First-principles data

| compound | case | method | remark | result |
|---|---|---|---|---|
| amorphous InZnO_x (In/Zn = 1/5) | O atom (neighbours Zn at 2.00 Å (which has 4 O), Zn at 2.00 Å (3 O), Zn at 2.03 Å (4 O), In at 2.19 Å (6 O); 2.61 Å from the defect) at interstitial H (charge -1; as H on metal; nearest metals Zn at 1.7 Å, Zn at 1.7 Å, In at 2.7 Å, In at 3.0 Å and Zn at 3.0 Å) | LAK on r2SCAN geometries | such values missed their lab check; a learned potential made the glass; usually not the lowest form at this charge | ¹⁷O QCC (C_Q) 1.88 MHz; η (EFG) 0.75 |
| amorphous InGaZnO₄ with a low mass density of 4.75 g cm⁻³ | O atom (bonded to 1 In and 2 Ga; 2.45 Å from the defect) at an O vacancy (charge +2; the missing O was bonded to 3 In; nearest metals In at 2.2 Å, In at 2.3 Å, In at 2.6 Å, Ga at 3.3 Å and Zn at 3.7 Å) | r2SCAN meta-GGA | such values missed their lab check; a learned potential made the glass; includes a lasting rearrangement of the glass | ¹⁷O QCC (C_Q) 3.00 MHz; η (EFG) 0.59 |
| a-InGaZnO (In:Ga:Zn = 2:1:2) | O atom (bonded to 2 In and 1 Zn; 3.48 Å from the defect) at an O vacancy (charge +2; the missing O was bonded to 2 In and 2 Zn; nearest metals In at 2.4 Å, Zn at 2.7 Å, In at 2.8 Å, Zn at 3.2 Å and In at 3.6 Å) | HSE06 on r2SCAN geometries | such values missed their lab check; a learned potential made the glass; includes a lasting rearrangement of the glass | ¹⁷O QCC (C_Q) -4.50 MHz |
| a-InGaZnO (In:Ga:Zn = 3:1:1) | O atom (bonded to 3 In and 1 Ga; 3.31 Å from the defect) at interstitial H (charge +1; as a hydroxyl; nearest metals Ga at 2.6 Å, In at 2.6 Å, In at 2.6 Å, In at 3.0 Å and Zn at 3.2 Å) | HSE06 on r2SCAN geometries | such values missed their lab check; a learned potential made the glass | ¹⁷O QCC (C_Q) 2.35 MHz |
| a-InGaZnO (In:Ga:Zn = 1:4:1) | O atom (bonded to 1 In and 2 Ga at 1.85 to 2.03 Å), non-defective cell, melt-quench realization 1 | HSE06 on r2SCAN geometries | such values missed their lab check; a learned potential made the glass | ¹⁷O QCC (C_Q) 5.55 MHz |
| am-Ga₂O₃ | O atom (bonded to 3 Ga; 3.03 Å from the defect) at an O vacancy holding one H (charge +1; as H on metal; the missing O was bonded to 3 Ga; nearest metals Ga at 1.8 Å, Ga at 2.0 Å, Ga at 2.3 Å, Ga at 3.1 Å and Ga at 3.2 Å) | HSE06 on r2SCAN geometries | such values missed their lab check; a learned potential made the glass | ¹⁷O QCC (C_Q) 5.64 MHz |
| a-InGaZnO (In:Ga:Zn = 1:1:2) | O atom (bonded to 2 In, 1 Ga and 1 Zn; 3.94 Å from the defect) at an O vacancy (charge 0; the missing O was bonded to 1 In, 1 Ga and 2 Zn; nearest metals Zn at 1.6 Å, Zn at 1.7 Å, In at 2.1 Å, Ga at 2.9 Å and Ga at 3.7 Å) | LAK on r2SCAN geometries | such values missed their lab check; a learned potential made the glass; includes a lasting rearrangement of the glass | ¹⁷O QCC (C_Q) 2.01 MHz |
| a-InGaZnO (In:Ga:Zn = 2:1:1) | O atom (bonded to 1 In and 2 Ga; 3.83 Å from the defect) at an O vacancy holding one H (charge +1; as H on metal; the missing O was bonded to 2 Ga and 1 Zn; nearest metals Ga at 1.9 Å, Zn at 1.9 Å, Ga at 2.4 Å, Ga at 2.4 Å and Ga at 3.4 Å) | LAK on r2SCAN geometries | such values missed their lab check; a learned potential made the glass; the sign means little, as η is near 1 | ¹⁷O QCC (C_Q) -4.36 MHz |
| a-InGaZnO (In:Ga:Zn = 2:2:1) | O atom (bonded to 2 Ga and 1 Zn; 2.87 Å from the defect) at interstitial H (charge -1; as H on metal; nearest metals Ga at 1.6 Å, In at 2.5 Å, Zn at 3.3 Å, Zn at 3.3 Å and In at 3.3 Å) | LAK on r2SCAN geometries | such values missed their lab check; a learned potential made the glass; usually not the lowest form at this charge | ¹⁷O QCC (C_Q) -3.47 MHz |
| amorphous GaZnO_x (Ga/Zn = 1/1) | O atom (bonded to 4 Zn; 2.98 Å from the defect) at an O vacancy (charge +2; the missing O was bonded to 2 Ga and 1 Zn; nearest metals Ga at 1.9 Å, Ga at 2.0 Å, Zn at 2.2 Å, Zn at 3.1 Å and Ga at 3.2 Å) | LAK on r2SCAN geometries | such values missed their lab check; a learned potential made the glass | ¹⁷O QCC (C_Q) -2.25 MHz |
| amorphous In-Ga oxide (In:Ga = 3:1) | O atom (bonded to 4 Ga; 3.19 Å from the defect) at interstitial H (charge +1; as a hydroxyl; nearest metals In at 2.4 Å, Ga at 2.6 Å, In at 2.7 Å, In at 2.9 Å and Ga at 3.2 Å) | HSE06 on r2SCAN geometries | such values missed their lab check; a learned potential made the glass | ¹⁷O QCC (C_Q) 2.82 MHz |
| am-In₂O₃ | O atom (neighbours In at 2.04 Å (which has 5 O), In at 2.24 Å (5 O), In at 2.26 Å (6 O), In at 2.29 Å (7 O); 2.7 Å from the defect) at an O vacancy (charge 0; the missing O was bonded to 4 In; nearest metals In at 1.6 Å, In at 1.8 Å, In at 2.4 Å, In at 2.5 Å and In at 3.7 Å) | r2SCAN meta-GGA | such values missed their lab check; a learned potential made the glass | ¹⁷O QCC (C_Q) 3.38 MHz; η (EFG) 0.38 |
| amorphous In-Ga-Zn oxide (In:Ga:Zn = 1:1:4) | O atom (bonded to 1 In and 3 Zn; 3.22 Å from the defect) at interstitial H (charge +1; as a hydroxyl; nearest metals Ga at 2.5 Å, Zn at 2.5 Å, Zn at 2.5 Å, Zn at 2.6 Å and Zn at 2.9 Å) | LAK on r2SCAN geometries | such values missed their lab check; a learned potential made the glass | ¹⁷O QCC (C_Q) 1.89 MHz |
| amorphous InGaO_x (In/Ga = 2/1) | O atom (bonded to 2 In and 1 Ga at 1.85 to 2.15 Å) (the higher in coupling of 2 such), non-defective cell, melt-quench realization 2 | r2SCAN with semicore states | such values missed their lab check; a learned potential made the glass | ¹⁷O QCC (C_Q) 5.93 MHz |
| amorphous In-Ga-Zn oxide (In:Ga:Zn = 1:3:2) | O atom (bonded to 1 In and 3 Zn; 3.47 Å from the defect) at interstitial H (charge -1; as a hydroxyl; nearest metals Ga at 2.4 Å, Zn at 2.5 Å, In at 3.1 Å, Ga at 3.4 Å and Zn at 3.7 Å) | LAK on r2SCAN geometries | such values missed their lab check; a learned potential made the glass; it may ionize in a larger cell; metals trap two of the electrons, and in HSE06 such forms are almost never as stable as charge +1 | ¹⁷O QCC (C_Q) -2.55 MHz |
| a-InGaZnO (In:Ga:Zn = 4:1:1) | O atom (bonded to 3 In and 1 Ga; 2.94 Å from the defect) at an O vacancy holding two H (charge +2; as one H on metal and a hydroxyl; the missing O was bonded to 2 In, 1 Ga and 1 Zn; nearest metals In at 1.6 Å, Ga at 2.4 Å, In at 2.5 Å, Zn at 2.8 Å and In at 3.7 Å) | LAK on r2SCAN geometries | such values missed their lab check; a learned potential made the glass | ¹⁷O QCC (C_Q) 3.40 MHz |
| amorphous GaZnO_x (Ga/Zn = 1/2) | O atom (bonded to 4 Zn; 3.67 Å from the defect) at interstitial H (charge -1; as a hydroxyl; nearest metals Zn at 2.4 Å, Ga at 2.5 Å, Zn at 2.5 Å, Zn at 2.5 Å and Ga at 3.0 Å) | LAK on r2SCAN geometries | such values missed their lab check; a learned potential made the glass; metals trap two of the electrons, and in HSE06 such forms are almost never as stable as charge +1; the sign means little, as η is near 1 | ¹⁷O QCC (C_Q) -2.38 MHz |
| amorphous In-Ga-Zn oxide (In:Ga:Zn = 10:1:1) | O atom (bonded to 4 In; 3.27 Å from the defect) at interstitial H (charge +1; as a hydroxyl; nearest metals Ga at 2.4 Å, In at 2.6 Å, In at 2.9 Å, In at 3.1 Å and In at 3.3 Å) | r2SCAN meta-GGA | such values missed their lab check; a learned potential made the glass; includes a lasting rearrangement of the glass; the sign means little, as η is near 1 | ¹⁷O QCC (C_Q) -1.25 MHz; η (EFG) 0.91 |
| amorphous InGaO_x (In/Ga = 1/1) | O atom (bonded to 1 In and 2 Ga; 3.08 Å from the defect) at an O vacancy (charge 0; the missing O was bonded to 1 In and 2 Ga; nearest metals Ga at 1.5 Å, Ga at 1.6 Å, In at 2.3 Å, In at 3.5 Å and Ga at 3.6 Å) | r2SCAN meta-GGA | such values missed their lab check; a learned potential made the glass; includes a lasting rearrangement of the glass | ¹⁷O QCC (C_Q) 4.87 MHz; η (EFG) 0.35 |
| amorphous InGaO_x (In/Ga = 1/2) | O atom (of a hydroxyl; neighbours Ga at 1.89 Å (which has 5 O), In at 2.22 Å (6 O); H at 0.995 Å; 0.99 Å from the defect) at interstitial H (charge +1; as a hydroxyl; nearest metals Ga at 2.4 Å, Ga at 2.5 Å, In at 2.6 Å, In at 2.9 Å and In at 3.1 Å) | r2SCAN meta-GGA | such values missed their lab check; a learned potential made the glass; the sign means little, as η is near 1 | ¹⁷O QCC (C_Q) 4.71 MHz; η (EFG) 0.89 |
| amorphous In-Ga-Zn oxide (In:Ga:Zn = 5:1:6) | O atom (bonded to 2 In and 1 Zn; 2.86 Å from the defect) at interstitial H (charge -1; as a hydroxyl; nearest metals In at 2.6 Å, Zn at 2.6 Å, In at 2.7 Å, Zn at 2.7 Å and In at 2.8 Å) | r2SCAN meta-GGA | such values missed their lab check; a learned potential made the glass; the structure isn't a minimum in HSE06; it may ionize in a larger cell; metals trap two of the electrons, and in HSE06 such forms are almost never as stable as charge +1 | ¹⁷O QCC (C_Q) 4.62 MHz; η (EFG) 0.31 |
| amorphous GaZnO_x (Ga/Zn = 5/1) | O atom (bonded to 2 Ga and 1 Zn; to 3 Ga and 1 Zn without the defect; 3.19 Å from the defect) at an O vacancy (charge 0; the missing O was bonded to 2 Ga and 2 Zn; nearest metals Zn at 1.6 Å, Ga at 1.6 Å, Zn at 2.2 Å, Ga at 2.3 Å and Ga at 3.2 Å) | r2SCAN meta-GGA | such values missed their lab check; a learned potential made the glass | ¹⁷O QCC (C_Q) 5.20 MHz; η (EFG) 0.48 |
| amorphous GaZnO_x (Ga/Zn = 2/1) | O atom (bonded to 2 Ga and 1 Zn; 2.89 Å from the defect) at interstitial H (charge -1; as H on metal; nearest metals Ga at 1.6 Å, Ga at 2.1 Å, Ga at 2.9 Å, Zn at 3.1 Å and Zn at 3.2 Å) | HSE06 on r2SCAN geometries | such values missed their lab check; a learned potential made the glass; usually not the lowest form at this charge; includes a lasting rearrangement of the glass; the sign means little, as η is near 1 | ¹⁷O QCC (C_Q) -4.36 MHz |
| a-InGaZnO (In:Ga:Zn = 3:1:2) | O atom (bonded to 2 In, 1 Ga and 1 Zn; 3.91 Å from the defect) at interstitial H (charge +1; as a hydroxyl; nearest metals In at 2.6 Å, In at 2.6 Å, In at 2.7 Å, Ga at 2.8 Å and Ga at 2.9 Å) | LAK on r2SCAN geometries | such values missed their lab check; a learned potential made the glass | ¹⁷O QCC (C_Q) 2.10 MHz |
| a-InGaZnO (In:Ga:Zn = 5:1:3) | O atom (bonded to 3 In and 1 Zn at 2.10 to 2.33 Å), non-defective cell, melt-quench realization 4 | HSE06 on r2SCAN geometries | such values missed their lab check; a learned potential made the glass | ¹⁷O QCC (C_Q) -2.23 MHz |
| amorphous InZnO_x (In/Zn = 1/3) | O atom (of a hydroxyl; neighbours Zn at 2.16 Å (which has 4 O), In at 2.25 Å (5 O), Zn at 2.26 Å (5 O); H at 0.974 Å; 0.97 Å from the defect) at interstitial H (charge +1; as a hydroxyl; nearest metals Zn at 2.2 Å, Zn at 2.3 Å, In at 2.7 Å, In at 2.8 Å and Zn at 2.9 Å) | HSE06 on r2SCAN geometries | such values missed their lab check; a learned potential made the glass | ¹⁷O QCC (C_Q) -5.54 MHz; η (EFG) 0.26 |
| a-InGaZnO (In:Ga:Zn = 1:3:6) | O atom (of a hydroxyl; neighbours Zn at 2.08 Å (which has 5 O), Zn at 2.15 Å (5 O), In at 2.32 Å (6 O); H at 0.966 Å; 0.97 Å from the defect) at interstitial H (charge +1; as a hydroxyl; nearest metals Zn at 2.5 Å, Zn at 2.5 Å, Zn at 2.5 Å, In at 2.6 Å and Zn at 3.1 Å) | LAK on r2SCAN geometries | such values missed their lab check; a learned potential made the glass | ¹⁷O QCC (C_Q) -6.22 MHz; η (EFG) 0.54 |